First-principles data

HSE06 on r²SCAN geometries run on reduced-density amorphous InGaZnO4 (ρ = 4.75 g cm⁻³), O vacancy holding one H (charge 0; as H on metal; the missing O was bonded to 2 In and 1 Ga; nearest metals Ga at 1.8 Å, In at 2.0 Å, In at 3.0 Å, Zn at 3.1 Å and In at 3.8 Å) (remark: not checked against measurements; a learned potential made the glass; this form is never the stable one in HSE06) finished: rms width of the whole ESR spectrum from In, Ga and H hyperfine coupling = 696.4 mT, square root of the second central moment of the full EPR spectrum due to In, Ga and H hyperfine interactions without the nucleus contributing most = 1.9 mT, spin participation ratio (as a fraction of a cell of about 170 atoms) = 0.017